Simulation summary

Formula  Space group  System  measured  Method  Remark  Result
trigonal Zn2CdSeTe2  P3m1, No. 156  -  -  HSE06  -  calculated energy gap 1.07 eV
trigonal V2Au2MgBaO8  P-3, No. 147  -  -  SCAN+rVV10  -  E_f -2.23 eV per atom
monoclinic MoNb2O8  Cm, No. 8  -  -  r2SCAN  -  harmonic mean of the directional hole effective masses 2.031 m_e; highest Γ-point phonon frequency of the simulation cell 955.8 cm^-1
tetragonal ordered Ga0.2Al0.8As  I-4, No. 82  -  -  PBEsol  -  static relative permittivity 12.2
tetragonal ordered TaSi1.5Ge0.5C2  I-4m2, No. 119  ε_biax = -4.5% in the (110) plane  -  PET-OMat-S (machine-learned potential)  -  lowest zone-center optical phonon frequency (negative if imaginary) 45.77 cm^-1
tetragonal Ga2AgNaTe4  I-4, No. 82  -2.25% equibiaxial strain in (001), other strain components zero  -  HSE06  without LO-TO splitting  maximum zone-center phonon frequency (no LO-TO splitting) 218 cm^-1
monoclinic SnO2  C2/m, No. 12  -  SnO2 (tetragonal, P42/mnm): formation enthalpy -580.7 kJ/mol (298 K)  SevenNet-l3i5 (machine-learned potential)  -  E_f -1.59 eV per atom
trigonal ordered HgSe0.5Te0.5  P3m1, No. 156  -  -  r²SCAN+rVV10+SOC  -  E_f -0.20 eV per atom
GdTaSbO  P4/nmm  -  -  PBEsol  -  mean atomic volume 19.3 Å³ per atom
trigonal ordered In0.75Ga0.25Sb0.5As1.5  P3m1, No. 156  same cell size and shape as In3GaAl2As6  -  MS-B86bl  -  density of states within about 0.4 eV of the Fermi energy 0.283 states/eV per atom
trigonal CuNiSb2  P-3m1, No. 164  +2% equibiaxial strain in (11-20), other strain components zero  -  HSEsol  -  density of states within about 0.2 eV of the Fermi energy 0.277 states/eV per atom; mean magnitude of the group velocity on the Fermi surface 9.409 10⁵ m/s; energy difference ΔE with respect to the unstrained lattice 10.23 meV per atom; mean in-plane normal stress in the tension-positive convention 4.294 GPa
cubic Zr3N4  Fd-3m, No. 227  -  -  r2SCAN  -  highest Γ-point phonon frequency of the simulation cell 785.0 cm^-1